DFT results

[r²SCAN] Ni2Zn2Ge (space group P-3m1) (remark: doubtful: the average over energy may be far from the value at the Fermi level itself, and can even change the other way): average DOS within approximately ±0.2 eV of the Fermi level = 0.419 states/eV per atom